Formula & System & Method & Remark & Result \\
\hline
amorphous La2Si2O7 & one Ne atom, at one cell's bottleneck, in a ring of 4 La and 4 O atoms, centred 1.61 Å from the nearest atom of the undisturbed glass, closest contact Ne to O 2.23 Å & transition-state theory on r2SCAN+rVV10 & not checked against measurements; a learned potential made the glass; bonds of the glass change; uncertain by an order of magnitude or more; a real film may be far more permeable & log10 permeability coefficient (mol m⁻¹ s⁻¹ Pa⁻¹) for that cell at 25 °C, dilute gas -37.5; log10 permeability coefficient (mol m⁻¹ s⁻¹ Pa⁻¹) for that cell at 200 °C, dilute gas -28.7; log10 permeability coefficient (mol m⁻¹ s⁻¹ Pa⁻¹) for that cell at 400 °C, dilute gas -24.2; log10 permeability coefficient (mol m⁻¹ s⁻¹ Pa⁻¹) for that cell at 900 °C, dilute gas -19.7 \\
amorphous ZrSiO4 & one H2O molecule, at one cell's bottleneck, in a ring of 1 Zr, 6 Si and 7 O atoms, centred 1.88 Å from the nearest atom of the undisturbed glass, closest contact H to O 1.92 Å & transition-state theory on r2SCAN+rVV10 & not checked against measurements; a learned potential made the glass; for the intact gas, which may also react with the glass; a lower path may be missing; uncertain by an order of magnitude or more; a real film may be far more permeable & log10 permeability coefficient (mol m⁻¹ s⁻¹ Pa⁻¹) for that cell at 200 °C, dilute gas -22.1; log10 permeability coefficient (mol m⁻¹ s⁻¹ Pa⁻¹) for that cell at 400 °C, dilute gas -20.2; log10 permeability coefficient (mol m⁻¹ s⁻¹ Pa⁻¹) for that cell at 900 °C, dilute gas -18.2 \\
normal-density amorphous SiO$_2$ generated by bond switching & one NO molecule & transition-state theory on PBE0-D3(BJ) on r2SCAN+rVV10 geometries & not checked against measurements; the glass is a bond-switching model; the search can miss sites where the gas takes an electron or reacts; uncertain by an order of magnitude or more; a real film may be far more permeable; in some cells one of the path's saddles is unconfirmed, so the barrier may be too low & log10 permeability in mol/(m s Pa) at 25 °C (dilute-gas limit, median of 5 cells) -26.0; log10 permeability in mol/(m s Pa) at 200 °C (dilute-gas limit, median of 5 cells) -22.1; log10 permeability in mol/(m s Pa) at 400 °C (dilute-gas limit, median of 5 cells) -20.1; log10 permeability in mol/(m s Pa) at 900 °C (dilute-gas limit, median of 5 cells) -17.9 \\
borosilicate glass (Si$_{30}$B$_8$O$_{72}$ model, Si:B = 15:4) & one He atom & transition-state theory on r2SCAN on r2SCAN+rVV10 geometries & not checked against measurements; the glass is a bond-switching model; uncertain by an order of magnitude or more; a real film may be far more permeable & log10 permeability in mol/(m s Pa) at 25 °C (dilute-gas limit, median of 5 cells) -17.5; log10 permeability in mol/(m s Pa) at 200 °C (dilute-gas limit, median of 5 cells) -15.8; log10 permeability in mol/(m s Pa) at 400 °C (dilute-gas limit, median of 5 cells) -14.9; log10 permeability in mol/(m s Pa) at 900 °C (dilute-gas limit, median of 5 cells) -14.0 \\
non-crystalline SnO$_2$ & one Ar atom & transition-state theory on PBE0-D3(BJ) on r2SCAN+rVV10 geometries & not checked against measurements; a learned potential made the glass; uncertain by an order of magnitude or more; a real film may be far more permeable; in some cells a lower path may be missing, or what the saddle joins is unconfirmed, or the top is approximate, as no saddle converged & log10 permeability in mol/(m s Pa) at 25 °C (dilute-gas limit, median of 5 cells) -101.2; log10 permeability in mol/(m s Pa) at 200 °C (dilute-gas limit, median of 5 cells) -69.1; log10 permeability in mol/(m s Pa) at 400 °C (dilute-gas limit, median of 5 cells) -52.9 \\
non-crystalline GeSe$_2$ & one NH3 molecule, at one cell's bottleneck, centred 2.15 Å from the nearest atom of the undisturbed glass, closest contact H to Se 2.62 Å & transition-state theory on r2SCAN+rVV10 & not checked against measurements; a learned potential made the glass; one of the path's saddles is unconfirmed, so the barrier may be too low; a lower path may be missing; uncertain by an order of magnitude or more; a real film may be far more permeable & log10 permeability coefficient (mol m⁻¹ s⁻¹ Pa⁻¹) for that cell at 200 °C, dilute gas -18.3; log10 permeability coefficient (mol m⁻¹ s⁻¹ Pa⁻¹) for that cell at 400 °C, dilute gas -17.2 \\
non-crystalline MgSiO$_3$ & one H2O molecule, at one cell's bottleneck, in a ring of 2 Mg, 5 Si and 7 O atoms, centred 1.75 Å from the nearest atom of the undisturbed glass, closest contact H to O 1.85 Å & transition-state theory on r2SCAN+rVV10 & not checked against measurements; a learned potential made the glass; for the intact gas, which may also react with the glass; one of the path's saddles is unconfirmed, so the barrier may be too low; a lower path may be missing; uncertain by an order of magnitude or more; a real film may be far more permeable & log10 permeability coefficient (mol m⁻¹ s⁻¹ Pa⁻¹) for that cell at 200 °C, dilute gas -29.6; log10 permeability coefficient (mol m⁻¹ s⁻¹ Pa⁻¹) for that cell at 400 °C, dilute gas -25.5; log10 permeability coefficient (mol m⁻¹ s⁻¹ Pa⁻¹) for that cell at 900 °C, dilute gas -21.2 \\